Calculated properties

the gas-phase dissociative electron attachment e⁻ + Ta(NtBu)F → TaF⁻ + NtBu; PBE0-D3(BJ)//ωB97X-D3(BJ) (remark: not checked against measurements); thermodynamic energy threshold E_thr at 0 K: 5.23 eV
gas-phase negative ion formation via e⁻ + GeOI2 → GeI2⁻ + O; PBE0-D3(BJ)//ωB97X-D3(BJ) (remark: not checked against measurements); thermodynamic energy threshold E_thr at 0 K: 1.51 eV
H⁻ + InHCl⁺ ion-pair channel of gas-phase InH2Cl under electron impact; CCSD(T)//ωB97X-D3(BJ) (remark: not checked against measurements); thermodynamic energy threshold E_thr at 0 K: 9.60 eV
gas-phase dissociative electron attachment e⁻ + Ru(Me-amd)2(CO) → Ru(Me-amd)2⁻ + CO, Me-amd: N,N'-dimethylacetamidinato; PBE0-D3(BJ)//ωB97X-D3(BJ) (remark: not checked against measurements; the double hybrid and the other functionals disagree); thermodynamic energy threshold E_thr at 0 K: 1.64 eV
Cl⁻ + SiFBrI⁺ ion-pair channel of gas-phase SiFClBrI under electron impact; r2SCAN-D4//ωB97X-D3(BJ) (remark: not checked against measurements); thermodynamic energy threshold E_thr at 0 K: 8.75 eV
the gas-phase dissociative electron attachment e⁻ + AlOI → AlI + O⁻; r2SCAN-D4//ωB97X-D3(BJ) (remark: not checked against measurements); thermodynamic energy threshold E_thr at 0 K: 3.17 eV
gas-phase ion-pair formation e⁻ + ZnEt(tBu) → Zn(tBu)⁺ + C2H5⁻ + e⁻; B2GP-PLYP-D3(BJ)//ωB97X-D3(BJ) (remark: not checked against measurements); thermodynamic energy threshold E_thr at 0 K: 9.48 eV
reaction SiOCl(g) + e⁻ → SiCl(g) + O⁻(g); CCSD(T)//ωB97X-D3(BJ) (remark: not checked against measurements); thermodynamic energy threshold E_thr at 0 K: 4.17 eV
gas-phase dissociative ionization e⁻ + ZnMe(hmds) → ZnMe⁺ + hmds + 2 e⁻, hmds: bis(trimethylsilyl)amido; ωB97M-V//ωB97X-D3(BJ) (remark: not checked against measurements); thermodynamic energy threshold E_thr at 0 K: 11.32 eV
dissociative electron ionisation of an isolated MoS3 molecule giving neutral MoS2, S⁺ and 2 outgoing electrons; PBE0-D3(BJ)//ωB97X-D3(BJ) (remark: not checked against measurements); thermodynamic energy threshold E_thr at 0 K: 14.54 eV
Cl⁻ + In(PH3)⁺ ion-pair channel of gas-phase InCl(PH3) under electron impact; ωB97M-V//ωB97X-D3(BJ) (remark: not checked against measurements); thermodynamic energy threshold E_thr at 0 K: 6.12 eV
the gas-phase dissociative electron attachment e⁻ + CHF2CF2 → C2HF3⁻ + F, parent molecule: 1,1,2,2-tetrafluoroethyl radical; ωB97M-V//ωB97X-D3(BJ) (remark: not checked against measurements); thermodynamic energy threshold E_thr at 0 K: 3.13 eV
gas-phase dissociative ionization e⁻ + SiMe3(iBu) → SiMe3⁺ + iBu + 2 e⁻; B2GP-PLYP-D3(BJ)//ωB97X-D3(BJ) (remark: not checked against measurements); thermodynamic energy threshold E_thr at 0 K: 9.88 eV
gas-phase electron-impact dissociative ionization e + CoFCl → CoCl⁺ + F + 2e; r2SCAN-D4//ωB97X-D3(BJ) (remark: not checked against measurements); thermodynamic energy threshold E_thr at 0 K: 13.76 eV
dissociative electron ionisation of an isolated CCl2I2 molecule giving neutral CCl2I, I⁺ and 2 outgoing electrons; B2GP-PLYP-D3(BJ)//ωB97X-D3(BJ) (remark: this method's mean absolute error is over its lab check's limit); thermodynamic energy threshold E_thr at 0 K: 11.89 eV
the gas-phase dissociative electron attachment e⁻ + Ga(OiPr)2 → Ga(OiPr) + OiPr⁻; PBE0-D3(BJ)//ωB97X-D3(BJ) (remark: not checked against measurements); thermodynamic energy threshold E_thr at 0 K: -0.07 eV
gas-phase dissociative ionization e⁻ + CF3CF2CHF2 → n-C3F7⁺ + H + 2 e⁻, parent molecule: 1,1,1,2,2,3,3-heptafluoropropane; B2GP-PLYP-D3(BJ)//ωB97X-D3(BJ) (remark: this method's mean absolute error is over its lab check's limit); thermodynamic energy threshold E_thr at 0 K: 13.44 eV
gas-phase dissociative electron attachment e⁻ + La(iPrCp)3 → La(iPrCp)2 + iPrCp⁻; B2GP-PLYP-D3(BJ)//ωB97X-D3(BJ) (remark: not checked against measurements); thermodynamic energy threshold E_thr at 0 K: 2.80 eV
gas-phase ion-pair formation e⁻ + InH2(iPr) → InH(iPr)⁺ + H⁻ + e⁻; B2GP-PLYP-D3(BJ)//ωB97X-D3(BJ) (remark: not checked against measurements); thermodynamic energy threshold E_thr at 0 K: 8.35 eV
gas-phase dissociative electron attachment e⁻ + acac → CH3C(O)CHCO + CH3⁻, parent molecule: the neutral radical of the acetylacetonato ligand; PBE0-D3(BJ)//ωB97X-D3(BJ) (remark: not checked against measurements); thermodynamic energy threshold E_thr at 0 K: 1.36 eV
dissociative (e,2e) ionization of gas-phase GaH2(PH3) to PH3⁺ and neutral GaH2; B2GP-PLYP-D3(BJ)//ωB97X-D3(BJ) (remark: not checked against measurements); thermodynamic energy threshold E_thr at 0 K: 10.18 eV
gas-phase dissociative ionization e⁻ + SiH3(OtBu) → SiH2(OtBu)⁺ + H + 2 e⁻; ωB97M-V//ωB97X-D3(BJ) (remark: not checked against measurements); thermodynamic energy threshold E_thr at 0 K: 10.48 eV
dissociative electron ionisation of an isolated WO3 molecule giving neutral WO2, O⁺ and 2 outgoing electrons; CCSD(T)//ωB97X-D3(BJ) (remark: not checked against measurements); thermodynamic energy threshold E_thr at 0 K: 19.62 eV
reaction InH2(NH2)(g) + e⁻ → InH(NH2)(g) + H⁻(g); PBE0-D3(BJ)//ωB97X-D3(BJ) (remark: not checked against measurements); thermodynamic energy threshold E_thr at 0 K: 2.35 eV
dissociative electron ionisation of an isolated WFCl3 molecule giving neutral WFCl2, Cl⁺ and 2 outgoing electrons; PBE0-D3(BJ)//ωB97X-D3(BJ) (remark: not checked against measurements); thermodynamic energy threshold E_thr at 0 K: 16.77 eV
Cl⁻ + AuCl⁺ ion-pair channel of gas-phase AuCl2 under electron impact; CCSD(T)//ωB97X-D3(BJ) (remark: not checked against measurements); thermodynamic energy threshold E_thr at 0 K: 9.22 eV
reaction SiH2(NH2)2(g) + e⁻ → SiH(NH2)2(g) + H⁻(g); ωB97M-V//ωB97X-D3(BJ) (remark: not checked against measurements); thermodynamic energy threshold E_thr at 0 K: 3.23 eV
gas-phase dissociative ionization e⁻ + NiH(acac) → NiH⁺ + acac + 2 e⁻, acac: acetylacetonato; B2GP-PLYP-D3(BJ)//ωB97X-D3(BJ) (remark: not checked against measurements); thermodynamic energy threshold E_thr at 0 K: 12.17 eV
the gas-phase dissociative ionization e⁻ + InCp → In + Cp⁺ + 2 e⁻; PBE0-D3(BJ)//ωB97X-D3(BJ) (remark: not checked against measurements); thermodynamic energy threshold E_thr at 0 K: 11.37 eV
gas-phase dissociative ionization e⁻ + HfCl3(acac) → HfCl2(acac) + Cl⁺ + 2 e⁻, acac: acetylacetonato; PBE0-D3(BJ)//ωB97X-D3(BJ) (remark: not checked against measurements); thermodynamic energy threshold E_thr at 0 K: 17.18 eV
gas-phase dissociative ionization e⁻ + CF3OCF=CF2 → CF3O + C2F3⁺ + 2 e⁻, parent molecule: perfluoro(methyl vinyl ether); ωB97M-V//ωB97X-D3(BJ) (remark: a ground state's spin is unsure); thermodynamic energy threshold E_thr at 0 K: 14.68 eV
Cl⁻ + GeCl(OH2)⁺ ion-pair channel of gas-phase GeCl2(OH2) under electron impact; PBE0-D3(BJ)//ωB97X-D3(BJ) (remark: not checked against measurements); thermodynamic energy threshold E_thr at 0 K: 7.11 eV